DFT results

1. C18H10S4 [#2], 8 GPa: r2SCAN+rVV10 hole conductivity effective mass (directional harmonic mean) 0.584 m_0
2. Ni2Fe2Co2Pd [#8], R3m chemical order, 0% hetero-pairs: EAM (force field) atomic volume 11.8 Å3/atom
3. In2Al3AsP4 [#160]: M08-HX calculated energy gap 3.41 eV
4. Rh4CuAl3 [#166], +0.5% [1-100] uniaxial strain: DFT-r2SCAN density of electronic states g(E) within roughly 0.2 eV on either side of the Fermi level 0.347 states/eV per atom, strain energy 0.278 meV per atom, uniaxial stress (+ tensile, − compressive) 1.365 GPa
5. LaNiCuSi2 [#129], +1% isotropic strain within the (001) plane: MS-PBEl density of electronic states g(E) within roughly 0.2 eV on either side of the Fermi level 0.387 states/eV per atom
6. Cr3Ru [#223], at the lattice parameters of Cr3Co: OFR2 density of electronic states g(E) within roughly 0.2 eV on either side of the Fermi level 1.236 states/eV per atom, max. atomic spin moment m_s 0.000 Bohr magnetons
7. Zr2TiPt4Si4 [#71]: DFT-PBEsol density of electronic states g(E) within roughly 0.4 eV on either side of the Fermi level 0.397 states/eV per atom
8. IrCo8 [#139]: PBEsol+DMFT calculated energy gap 0.00 eV
9. ZnSe [R-3m]: HSE06+D3 calculated energy gap 2.71 eV [lab value: ZnSe (F-43m): band gap = 2.7 eV (p-type)]
10. TaS2, nanosheet, ΔL/L_0 = +2.4% along the in-plane direction orthogonal to a shortest lattice vector, other dimensions clamped: DFT-r2SCAN density of electronic states g(E) within roughly 0.2 eV on either side of the Fermi level 0.796 states/eV per atom, strain energy 7.069 meV per atom, 2D uniaxial stress σ (positive in tension) 2.923 N/m
11. Hf2GeSiO8 [#115], +1.5% isotropic strain within the (001) plane: WC hole conductivity effective mass (directional harmonic mean) 2.980 m_0, strain energy 4.632 meV per atom, mean in-plane stress (negative in compression) 4.226 GPa
12. Ge2SeTe [#8], +3% isotropic strain within the (001) plane: r2SCAN0 calculated energy gap 1.32 eV